Calculated properties

LiAgB2S4 (space group I-4) by RPA@r²SCAN -> E_form -0.7 eV/atom
Mo2RhCo (space group P4/mmm) by MACE-MPA-0 (machine-learned potential) -> E_form 0.0 eV/atom